Calculated properties

crystal; symmetry; case; method; remark; result
Cu cluster of 3 atoms on θ-TaN(0001) with the next N layer fully replaced by NH; -; lowest form found, unreacted with the surface; r2SCAN+rVV10; "this method missed its lab check; the program warned about an electronic state; the slab's magnetism may be an artefact; an idealized termination"; "Eb = [n E_adatom/slab − E_cluster/slab − (n − 1) E_slab]/n 0.42 eV; energy to remove one atom from the cluster as an isolated adatom 1.27 eV; energy per atom relative to the bulk metal 1.73 eV; E_bind per atom, free-atom reference (positive = stable) 2.41 eV"
methylated amorphous SiO2 with 2.8 Si-CH3/nm² and 1.4 OH/nm² (model of SiOCH); -; butylamine adsorbed, 1.45 nm² cell, gas at 10 Pa; transition-state theory on rev-vdW-DF2//r2SCAN+rVV10; "not checked against measurements; one patch of a glass that a learned potential made; the slab may have a lower form"; base-10 logarithm of the equilibrium fractional coverage of the intact adsorbate at 250 °C, without reactions -4.5
(10-10) 180° domain wall in wurtzite Al0.926Ca0.037Si0.037N; -; the zigzag inversion boundary IDB*, one random arrangement of 216 sites; PBEsol on r2SCAN+rVV10 geometries; not checked against measurements; "domain-wall energy 228 mJ/m²; mean barrier for sideways motion of the flat domain wall by one step 496 mJ/m²"
amorphous phase of In-Ga-Zn-O with 1:3:2 cation stoichiometry; -; "Zn atom (neighbours O at 1.99, 1.99, 1.99 and 2.01 Å; nearest metal Zn at 2.86 Å; 3.8 Å from the defect) at an O vacancy (charge +1; the missing O was bonded to 2 Ga and 1 Zn; nearest metals Ga at 1.6 Å, Ga at 1.9 Å, Zn at 2.1 Å, Zn at 3.8 Å and Ga at 3.8 Å)"; HSE06 on r2SCAN geometries; "not checked against measurements; a learned potential made the glass; the isotropic part lacks core polarization; this form is never the stable one in HSE06"; "isotropic part of the ⁶⁷Zn hyperfine interaction 16.0 MHz; zinc-67 principal hyperfine parameter A of smallest magnitude 14.8 MHz; ⁶⁷Zn hyperfine coupling Ayy (intermediate-magnitude principal value) 15.1 MHz; largest-magnitude principal component of the zinc-67 hyperfine interaction 18.2 MHz"
Pd2Al3 intermetallic; P-3m1, No. 164; palladium-on-aluminum antisite, the 2d Al site; r2SCAN + dilute-defect thermodynamics; not checked against measurements; effective defect formation energy in the stoichiometric compound at low temperature 2.36 eV
Si(100)-(2×1) with the dangling bond of every dimer atom saturated by one F; -; N atom (bonded to H and 2 C, and to Si of the surface) of intact adsorbed HNMe2, coverage 0.85 per nm²; PBEsol ΔSCF on r2SCAN+rVV10 geometries; -; nitrogen 1s ionisation energy referred to the adsorbate-free surface's vacuum level after calibration against a single measured line 406.38 eV
β-Si3N4(0001) surface bearing 6.0 NH2 and 6.0 NH per nm², with adsorbed W(CO)6; -; coverage 0.67 per nm², reacted: WC6H2NO6 (with NH2 from the surface, on Si); r2SCAN+rVV10; "not checked against measurements; other products may be lower"; adsorption energy of the reacted state relative to the gas-phase molecule (negative if exothermic) -0.48 eV
single Al adatom on the Al_0.75Ge_0.25 surface alloy on Al(111) (alloyed in the top layer only); -; -; transition-state theory on RPBE with r2SCAN+rVV10's prefactor; "not checked against measurements; the added element's arrangement is assumed; only a scale, as the barrier is under 3 kT"; "k_hop per path along the easiest direction (T = 250 °C) 3.5e+11 s⁻¹; k_hop per path along the easiest direction (T = 400 °C) 5.9e+11 s⁻¹"